When CsAlSeS (C2/c, no. 15) is calculated with HSE06, the magnetic moment is 0.00 μB per atom.